TM gives TiSn3C4 (space group No. 156) a volume per atom of 15.2 Å3/atom.
PET-OMat-S (machine-learned potential) predicts that WCoPt (space group No. 44) (+2% [010] uniaxial strain) has a lowest Γ-point phonon frequency excluding acoustic modes (imaginary reported as negative) of 109.2 cm-1.
r²SCAN gives BaTa2O6 (space group P-31m) a Debye temperature (elastic) of 317.3 K.
r²SCAN+D3(BJ) gives Ba2ScO3Cl (space group No. 129) a volume per atom of 18.5 Å3/atom.